{"formula": "bare Mo(110)", "case": "reaction [CH2O]* + Mo(NtBu)2(NMe2)2 → NMe2* + [CH2O]Mo(NtBu)2(NMe2)* (Mo(NtBu)2(NMe2)2 = bis(tert-butylimido)bis(dimethylamido)molybdenum) at a full inhibitor layer of trimethoxy(propyl)silane (bound by Si(nPr)(OMe)3 → SiC5H13O2* + CH2O* + ½ H2; 2.0 per nm²), less one molecule per cell,, 1.54 nm² cell", "xc": "optB88-vdW//r²SCAN+rVV10", "remark": "not checked against measurements", "transition-state energy (relative to the separated reactants) [eV]": -0.28, "activation barrier (from the adsorbed state) [eV]": 1.17, "reaction energy (from the separated reactants to the adsorbed products) [eV]": -1.32}
{"formula": "BO adspecies on the Si termination of Mo3Si(110)", "xc": "rev-vdW-DF2", "shortest bond from adsorbate B to surface Mo [Å]": 2.14, "shortest bond from adsorbate B to surface Si [Å]": 2.35, "shortest bond from adsorbate O to surface Si [Å]": 1.79, "B-O bond length within the adsorbate [Å]": 1.35}
{"formula": "perovskite SrTiO3 with 3 Ba for Sr in 4 formula units", "case": "lowest arrangement found, (001) film at -1% biaxial strain, space group Pm", "xc": "r²SCAN+rVV10", "remark": "not checked against measurements; functionals give different space groups; for one orientation of the dopants", "effective coordination number of Sr": 11.8, "largest displacement of Sr from its ideal site [Å]": 0.12, "mean bond length of Ti [Å]": 1.954, "shortest bond of Ti [Å]": 1.836, "effective coordination number of Ti": 5.5, "largest displacement of Ti from its ideal site [Å]": 0.18}
{"formula": "a-InGaZnO4 (low density, 5.24 g/cc)", "case": "Zn atom (with a share of the trapped electrons; neighbours O at 1.95, 1.99 and 2.03 Å; nearest metal Ga at 2.47 Å; 1.5 Å from the defect) at an O vacancy holding one H (charge -1; as H on metal; the missing O was bonded to 2 Ga and 1 Zn; nearest metals Zn at 1.5 Å, Ga at 1.7 Å, Ga at 2.1 Å, In at 3.3 Å and In at 3.8 Å)", "xc": "HSE06 ΔSCF on r²SCAN geometries", "remark": "not checked against measurements; a learned potential made the glass; metals trap two of the electrons, and in HSE06 such forms are almost never as stable as charge +1; without the cell's charged background, about 0.2 eV higher per unit of positive charge", "core-level Zn 2p binding-energy shift (relative to its element's mean in the defect-free film) [eV]": -0.49}
{"formula": "beta-Si3N4", "sg": "P63/m", "case": "Fe on Si's site, charge +1, spin 5/2, about Cs symmetry, nucleus: N with 2 Si at 1.76 Å and 1 Fe at 2.00 Å, 2.0 Å from the atom with the most spin", "xc": "DD-PBE0 on HSE06 geometries", "remark": "a state with opposed spins is lower; not HSE06's ground state", "isotropic ¹⁴N hyperfine coupling a [MHz]": 11.5, "axial ¹⁴N hyperfine coupling b (A∥ = a + 2b) [MHz]": 6.27, "quadrupole coupling eQVzz/h of ¹⁴N [MHz]": 3.72, "net spin on the atom (in its Voronoi cell) [electrons]": 0.827}
{"formula": "Cu", "sg": "Fm-3m", "case": "Zr-O pair (Zr on Cu's site and interstitial O), 108-site supercell", "xc": "r2SCAN", "remark": "not checked against measurements", "binding energy (of the most stable configuration found, positive if they attract) [eV]": 1.160}
{"formula": "clean TiSi2(001) with the C54 structure", "case": "reaction Ru(tmm)(CO)3 → Ru(tmm)(CO)2* + CO* (Ru(tmm)(CO)3 = tricarbonyl(trimethylenemethane)ruthenium) at a full inhibitor layer of (dimethylamino)trimethylsilane (bound by SiMe3(NMe2) → SiC3H9* + C2H6N*; 1.3 per nm²), 1.57 nm² supercell, gas pressure 10 Pa", "xc": "transition-state theory on rev-vdW-DF2//r²SCAN+rVV10", "remark": "not checked against measurements; from a constrained structure, not a true saddle; the inhibitors move aside, over an unknown barrier; the slab has a lower form; with estimated vibrations", "log10 of the reverse rate constant in s⁻¹ (250 °C)": 11.2, "log10 of the forward rate per site in s⁻¹, ignoring the reverse reaction (250 °C)": 4.1}
{"formula": "α-cristobalite SiO2(101) surface with 4.9 single silanol groups per nm²", "case": "C atom (in C6H18N3O3Sn; bonded to 2 H, N and O) of the adsorbed product of the step O-Sn(NMe2)3* + O3 → O-Sn(NMe2)2(NMeCH2-OOOH)* (earlier: Sn(NMe2)4 binds at O-H and loses NMe2 as HNMe2), adsorbed at a surface density of 0.61 × 10¹⁴ per cm²", "xc": "HSE06 ΔSCF on r²SCAN+rVV10 geometries", "remark": "not checked against measurements; the product may have lower forms", "core-level C 1s binding-energy shift (relative to C bonded to 3 H and N in gaseous Sn(NMe2)4) [eV]": 2.31}
{"formula": "gas-phase reaction Rh(acac)(cod) + H2 → RhH(cod) + Hacac", "case": "acac: acetylacetonato, cod: 1,5-cyclooctadiene", "xc": "ωB97M(2)//PBE0-D3(BJ)", "remark": "not checked against measurements", "reaction enthalpy at 298 K [kJ/mol]": 193.6}
{"formula": "a layer of atomic O on the Ni-terminated δ-Ni2Si(100) surface", "case": "axes b < a < c, 9.6 O atoms/nm²", "xc": "BEEF-vdW on rescaled rev-vdW-DF2 geometries", "remark": "the same calculation in rev-vdW-DF2 missed its lab check on pure metals; the clean slab may be magnetic; metastable, as a structure with another adatom moved lies lower", "mean adsorption energy per O atom (O taken from gaseous H2O minus H2, negative if exothermic) [eV]": 0.20}
{"formula": "amorphous Al2O3/amorphous InGa3Zn2O8 heterostructure", "case": "In atom (bonded to 5 O at 2.04 to 2.30 Å; 2.8 Å from the defect's centre; 2.4 Å into the amorphous InGa3Zn2O8 from the interface) at an O vacancy with added 2 H (charge +2; 0.9 Å into the amorphous InGa3Zn2O8 from the interface) in a stack", "xc": "PBEsol ΔSCF on HSE06 geometries", "remark": "atoms' shifts narrowly missed their lab check; one small model of the interface; includes a wider rearrangement of the stack", "core-level In 3d binding-energy shift (relative to the same atom without the defect) [eV]": 0.36, "initial-state part of the In 3d shift (relative to the same atom without the defect) [eV]": 0.40, "final-state (screening) part of the In 3d shift (relative to the same atom without the defect) [eV]": -0.04}
{"formula": "an O vacancy in amorphous In-Ga-Zn oxide (In:Ga:Zn = 3:1:2)", "case": "Fermi level at the conduction band minimum, against ½O2", "xc": "HSE06 (relaxed in HSE06)", "remark": "a learned potential made the glass; not checked against measurements", "standard deviation over samples of the formation energy at the most stable site (charge +2) [eV]": 0.26, "standard deviation over samples of the formation energy at the most stable site (charge 0) [eV]": 0.27}
{"formula": "W(110) (clean surface)", "case": "reaction Mo(PhEt)2 → C16H19Mo* + H* (by C-H scission; Mo(PhEt)2 = bis(ethylbenzene)molybdenum) at a full inhibitor layer of butanethiol (bound by BuSH → C4H9* + S* + ½ H2; 2.7 per nm²), less one molecule per cell,, 1.48 nm² supercell, gas pressure 10 Pa", "xc": "transition-state theory on r²SCAN+rVV10", "remark": "not checked against measurements; a structure isn't fully relaxed; with estimated vibrations", "log10 of the reaction probability per collision (250 °C)": 0.0}
{"formula": "α-aluminum oxide", "sg": "R-3c", "case": "interstitial W (W_i), charge +1, spin 1/2, about Ci symmetry, nucleus: W with 6 O at 2.13 to 2.15 Å and 2 Al at 2.28 Å, part of the defect and with the most spin", "xc": "HSE06", "remark": "transition-metal guests' couplings missed their lab check; much of the isotropic part may be the PAW potential's error; the PAW potential made test molecules' isotropic parts too large; the orbital term is left out, and may be large; the isotropic part lacks core polarization; in a test radical the isotropic part was over 25% off the all-electron value", "isotropic ¹⁸³W hyperfine coupling a [MHz]": -186}
{"formula": "gas-phase electron-impact dissociative ionization e + GeF(OH)3 → Ge(OH)3⁺ + F + 2e", "xc": "PBE0-D3(BJ)//ωB97X-D3(BJ)", "remark": "not checked against measurements", "thermochemical threshold energy at 0 K [eV]": 13.00}
{"formula": "ScF3(100) at its fivefold site", "case": "ligand transfer F* + AlCl(CH3)2 → CH3* + AlFCl(CH3), which hands CH3 to a top Sc atom (originally bonded to 5 F), 1.62 nm² surface cell", "xc": "rev-vdW-DF2//r²SCAN+rVV10", "remark": "not checked against measurements; the product has a lower form", "reaction energy (from the separated reactants to the separated products) [eV]": 1.27, "desorption energy of the gaseous product [eV]": 2.57}
{"formula": "interstitial In in amorphous BN with sp²-hybridized bonding", "case": "net charge +1, Fermi energy at midgap, cell average over ground-state sites", "xc": "PBEsol on r²SCAN geometries", "remark": "not checked against measurements; the glass is a bond-switching model; the glass settled further in some cells", "solution energy (against bulk In) [eV]": 0.28, "solution energy (against a free In atom) [eV]": -2.44}
{"formula": "H2O2-mediated Ti–O bond scission in the TiO2 model cluster Ti(OH)2F-OTi(OH)3 in water without cleavage of the etchant's O–O bond", "case": "with 3 extra explicit water molecules and 1 M etchant, route where the new group first attaches to the metal", "xc": "ωB97M-V/SMD//B3LYP-D4", "remark": "this method missed its lab check; the metal has fewer neighbors than in many solids, so may react far more easily than its film; the metal may hold too few waters; ωB97M-V's barriers on metals are below measured ones; forms with a further bridge, which can be much lower, were left out", "Gibbs energy barrier at 25 °C (largest rise from the reactants or any minimum reached first) [kJ/mol]": 41.9, "log10 of the Eyring rate per bond in s⁻¹ (25 °C, 1 mol/L of etchant)": 5.4}
{"formula": "O_i defect in amorphous In-Ga-Zn oxide, cation ratio In:Ga:Zn = 4:1:1", "case": "at a site where it relaxes in charge state 0 to a peroxide ion, with O–In bonds of 2.10 and 2.37 Å on one O and 2.23 and 2.28 Å on the other", "xc": "r2SCAN", "remark": "a learned potential made the glass; not checked against measurements, and a related check on crystals missed; a single hole may be bound too weakly; one site in one model; a lower form of another sort isn't counted", "transition level below conduction band (0/-1) [eV]": 0.50, "transition level below conduction band (-1/-2) [eV]": 1.17, "transition level above valence band (0/-1) [eV]": 0.74, "transition level above valence band (-1/-2) [eV]": 0.07}
{"formula": "Si(100)-(2×1) with the dangling bond of every dimer atom saturated by one Cl", "case": "C atom (in C2HF3O2; bonded to 2 O and C, and to Si of the surface) of reacted CF3COOH (inserted into a surface Si-Si bond), adsorbed at a surface density of 0.85 × 10¹⁴ per cm²", "xc": "PBEsol ΔSCF on r²SCAN+rVV10 geometries", "remark": "not checked against measurements; other products may be lower", "core-level C 1s binding-energy shift (relative to C bonded to 2 O and C in gaseous CF3COOH) [eV]": -3.23}
{"formula": "Ti-substituted Pca2₁ Hf0.5Zr0.5O2, 6.25% of cation sites", "case": "film constrained in plane to the (001) net of the polar phase, biaxially strained by +3%, own lowest-energy orientation, alloy modeled by one Hf15Zr15Ti2O64 SQS", "xc": "r²SCAN+rVV10", "remark": "not checked against measurements", "energy relative to the polar Pca21 film [meV per formula unit]": -21.8}
{"formula": "CNC(CH3)(O)NC* → CNC(CH3)NC* + O* on Rh(111)", "xc": "rev-vdW-DF2", "remark": "this method missed its lab check", "activation barrier from the adsorbed reactant [eV]": 0.17}
{"formula": "rearranged Co(O)H2⁺ → Co(O)H + H⁺ (gas phase)", "xc": "ωB97M-V//ωB97X-D3(BJ)", "remark": "not checked against measurements; unsure, as CCSD(T) disagrees; the double hybrid and the other functionals disagree", "dissociation energy at 0 K [eV]": 10.78}
{"formula": "CuAu-type In0.5Ga0.5As", "case": "migration of the P_As–Va_As pair, an ordered alloy, path: the lowest for long-range travel within one plane, charge +1", "xc": "r2SCAN", "remark": "a rival form or path lies close; not checked against measurements", "lowest principal value of the saddle's elastic dipole less the ground state's orientation average (positive if it expands the crystal) [eV]": 0.3, "middle principal value of the saddle's elastic dipole less the ground state's orientation average (positive if it expands the crystal) [eV]": 1.4, "highest principal value of the saddle's elastic dipole less the ground state's orientation average (positive if it expands the crystal) [eV]": 14.2}